Calculated properties

Formula & Symmetry & Method & Result \\
\hline
BaCaSb & #129 & r2SCAN+rVV10 & abs(m_spin) on Ba (SOC) 0.15 μ_B; abs(m_spin) on Ca (SOC) 0.20 μ_B; net spin magnetisation including spin-orbit coupling 0.97 μB per formula unit \\
K₃Ba₃IrO₈ & #166 & r²SCAN & abs(m_spin) on Ir (SOC) 0.80 μ_B; net spin magnetisation including spin-orbit coupling 1.87 μB per formula unit \\
Mn₃SnO₈ & #166 & r2SCAN+U & abs(m_spin) on Mn (SOC) 2.69 μ_B \\
La2NiIrO6 & P-1 & r2SCAN+U & abs(m_spin) on Ni (SOC) 1.67 μ_B \\
CaBi₂PuO₈ & #65 & r²SCAN & abs(m_spin) on Pu (SOC) 1.81 μ_B \\
MnSc₂UO₈ & #65 & r2SCAN+U & abs(m_spin) on Mn (SOC) 2.62 μ_B \\
MnPd8Sb2 & Imm2 & r²SCAN & abs(m_spin) on Mn (SOC) 4.29 μ_B \\
Li2PbRuCl8 & P-1 & r2SCAN+rVV10 & abs(m_spin) on Ru (SOC) 1.26 μ_B \\